[DD-RSH-CAM with spin-orbit coupling] Al2 Ge1 Mg1 N4 (Pmn21): calculated VBM–CBM gap = 5.63 eV